Calculated properties

At the HSE06 hybrid DFT level, TiTaCo₃Cu (space group R3m) shows a density of states within about 0.4 eV of the Fermi level of 0.652 states/eV per atom.

According to GGA-PBEsol, a Cr-for-W substitution (3-fold site) in Nb₂WAlC₂ (space group P3m1) (1 out of 8) (remark: doubtful: the cells may differ in a second way, such as a distortion that only some of them made, so their differences needn't come from the stated change) has a density of states within about 0.4 eV of the Fermi level of 0.423 states/eV per atom.